We ran r²SCAN on F on O's site in amorphous In-Zn oxide (In:Zn = 5:1) (remark: a learned potential made the glass; not checked against measurements; the sites that gave a value needn't be typical) and found that its width (standard deviation) of the distribution over sites of V_O filling energies (from half a molecule of F₂, charge going from +2 to +1, E_F = E_CBM) is 0.50 eV and its width (standard deviation) of the distribution over sites of V_O filling energies (from half a molecule of F₂, charge going from 0 to +1, E_F = E_CBM) is 0.70 eV.

We ran HSE on fluorine incorporated in place of oxygen in an amorphous oxide of In, Ga and Zn in the atomic ratio 3:1:2 (remark: a learned potential made the glass; not checked against measurements; the sites that gave a value needn't be typical) and found that its width (standard deviation) of the distribution over sites of V_O filling energies (from half a molecule of F₂, charge going from 0 to +1, E_F = E_CBM) is 0.51 eV and its width (standard deviation) of the distribution over sites of V_O filling energies (from half a molecule of F₂, charge going from +2 to +1, E_F = E_CBM) is 0.52 eV.

We ran r²SCAN on N on O's site in amorphous In-Ga-Zn oxide (In:Ga:Zn = 5:1:3) (remark: a learned potential made the glass; not checked against measurements, and a related check on crystals missed; the sites that gave a value needn't be typical) and found that its width (standard deviation) of the distribution over sites of V_O filling energies (from half a molecule of N₂, charge going from 0 to -1, E_F = E_CBM) is 0.84 eV and its width (standard deviation) of the distribution over sites of V_O filling energies (from half a molecule of N₂, charge going from +2 to -1, E_F = E_CBM) is 0.91 eV.

We ran r²SCAN on substitutional N on the O site in amorphous In-Zn-O (In:Zn = 2:1) (remark: a learned potential made the glass; not checked against measurements, and a related check on crystals missed; the sites that gave a value needn't be typical) and found that its width (standard deviation) of the distribution over sites of V_O filling energies (from half a molecule of N₂, charge going from 0 to -1, E_F = E_CBM) is 0.60 eV.

We ran r²SCAN on substitutional N on the O site in amorphous Ga-Zn-O (Ga:Zn = 1:5) (remark: a learned potential made the glass; not checked against measurements, and a related check on crystals missed) and found that its width (standard deviation) of the distribution over sites of V_O filling energies (from half a molecule of N₂, charge going from 0 to -1, E_F = E_CBM) is 0.45 eV and its width (standard deviation) of the distribution over sites of V_O filling energies (from half a molecule of N₂, charge going from +2 to -1, E_F = E_CBM) is 0.80 eV.

When substitutional F on the O site in amorphous In-Ga-O (In:Ga = 1:2) is calculated with HISS (remark: a learned potential made the glass; not checked against measurements), the width (standard deviation) of the distribution over sites of V_O filling energies (from half a molecule of F₂, charge going from 0 to +1, E_F = E_CBM) is 0.51 eV and the width (standard deviation) of the distribution over sites of V_O filling energies (from half a molecule of F₂, charge going from +2 to +1, E_F = E_CBM) is 0.73 eV.

When chlorine incorporated in place of oxygen in an amorphous oxide of In, Ga and Zn in the atomic ratio 5:1:6 is calculated with HSE (remark: a learned potential made the glass; not checked against measurements), the width (standard deviation) of the distribution over sites of V_O filling energies (from half a molecule of Cl₂, charge going from 0 to +1, E_F = E_CBM) is 0.52 eV and the width (standard deviation) of the distribution over sites of V_O filling energies (from half a molecule of Cl₂, charge going from +2 to +1, E_F = E_CBM) is 0.28 eV.

We ran HISS on substitutional N at the O site in low-density amorphous InGaZnO₄ (ρ = 5.24 g/cm³) (remark: a learned potential made the glass; not checked against measurements, and a related check on crystals missed) and found that its width (standard deviation) of the distribution over sites of V_O filling energies (from half a molecule of N₂, charge going from 0 to -1, E_F = E_CBM) is 0.58 eV and its width (standard deviation) of the distribution over sites of V_O filling energies (from half a molecule of N₂, charge going from +2 to -1, E_F = E_CBM) is 0.56 eV.

When nitrogen incorporated in place of oxygen in an amorphous oxide of In, Ga and Zn in the atomic ratio 10:1:1 is calculated with HSE (remark: a learned potential made the glass; not checked against measurements, and a related check on crystals missed; the sites that gave a value needn't be typical), the width (standard deviation) of the distribution over sites of V_O filling energies (from half a molecule of N₂, charge going from 0 to -1, E_F = E_CBM) is 0.50 eV and the width (standard deviation) of the distribution over sites of V_O filling energies (from half a molecule of N₂, charge going from +2 to -1, E_F = E_CBM) is 0.69 eV.

When substitutional N on the O site in amorphous In-Ga-O (In:Ga = 3:1) is calculated with HSE (remark: a learned potential made the glass; not checked against measurements, and a related check on crystals missed; the sites that gave a value needn't be typical), the width (standard deviation) of the distribution over sites of V_O filling energies (from half a molecule of N₂, charge going from 0 to -1, E_F = E_CBM) is 0.42 eV.

When nitrogen incorporated in place of oxygen in an amorphous oxide of In, Ga and Zn in the atomic ratio 2:1:3 is calculated with r²SCAN (remark: a learned potential made the glass; not checked against measurements, and a related check on crystals missed; the sites that gave a value needn't be typical), the width (standard deviation) of the distribution over sites of V_O filling energies (from half a molecule of N₂, charge going from 0 to -1, E_F = E_CBM) is 0.45 eV and the width (standard deviation) of the distribution over sites of V_O filling energies (from half a molecule of N₂, charge going from +2 to -1, E_F = E_CBM) is 0.63 eV.

We ran HSE06 (relaxed in HSE06) on chlorine incorporated in place of oxygen in an amorphous oxide of In, Ga and Zn in the atomic ratio 1:1:2 (remark: a learned potential made the glass; not checked against measurements; the sites that gave a value needn't be typical) and found that its width (standard deviation) of the distribution over sites of V_O filling energies (from half a molecule of Cl₂, charge going from 0 to +1, E_F = E_CBM) is 0.23 eV.

When fluorine incorporated in place of oxygen in an amorphous oxide of In, Ga and Zn in the atomic ratio 4:2:3 is calculated with HSE (remark: a learned potential made the glass; not checked against measurements; the sites that gave a value needn't be typical), the width (standard deviation) of the distribution over sites of V_O filling energies (from half a molecule of F₂, charge going from +2 to +1, E_F = E_CBM) is 0.33 eV.

We ran DD-PBE0 on fluorine incorporated in place of oxygen in an amorphous oxide of In, Ga and Zn in the atomic ratio 1:4:1 (remark: a learned potential made the glass; not checked against measurements) and found that its width (standard deviation) of the distribution over sites of V_O filling energies (from half a molecule of F₂, charge going from 0 to +1, E_F = E_CBM) is 0.50 eV and its width (standard deviation) of the distribution over sites of V_O filling energies (from half a molecule of F₂, charge going from +2 to +1, E_F = E_CBM) is 0.57 eV.

We ran HSE on substitutional N on the O site in amorphous In-Zn-O (In:Zn = 1:5) (remark: a learned potential made the glass; not checked against measurements, and a related check on crystals missed; the sites that gave a value needn't be typical) and found that its width (standard deviation) of the distribution over sites of V_O filling energies (from half a molecule of N₂, charge going from 0 to -1, E_F = E_CBM) is 0.39 eV and its width (standard deviation) of the distribution over sites of V_O filling energies (from half a molecule of N₂, charge going from +2 to -1, E_F = E_CBM) is 0.72 eV.

When chlorine incorporated in place of oxygen in an amorphous oxide of In, Ga and Zn in the atomic ratio 3:1:1 is calculated with HSE06 (relaxed in HSE06) (remark: a learned potential made the glass; not checked against measurements), the width (standard deviation) of the distribution over sites of V_O filling energies (from half a molecule of Cl₂, charge going from 0 to +1, E_F = E_CBM) is 0.61 eV and the width (standard deviation) of the distribution over sites of V_O filling energies (from half a molecule of Cl₂, charge going from +2 to +1, E_F = E_CBM) is 0.57 eV.